o-HfO2 (Pca2_1, #29), Ti on the Hf site, charge +2, spin 1, about C1 symmetry, nucleus: O with 1 Ti at 2.07 Å, 2 Hf at 2.14 to 2.31 Å and 1 O at 2.24 Å, 2.62 Å from the atom with the most spin | r2SCAN on HSE06 geometries (remark: a lower, rearranged state exists; the electron may be partly the host's own) | ¹⁷O quadrupole coupling constant -6.01 MHz | local spin population from Voronoi analysis 0.504 electrons
hexagonal La2O3, Cr on the La site, charge 0, spin 3/2, about Cs symmetry, nucleus: O with 1 Cr at 1.93 Å and 3 La at 2.46 to 2.56 Å, 1.93 Å from the atom with the most spin, mean of 2 alike | r2SCAN on HSE06 geometries | ¹⁷O quadrupole coupling constant -2.56 MHz | local spin population from Voronoi analysis 0.058 electrons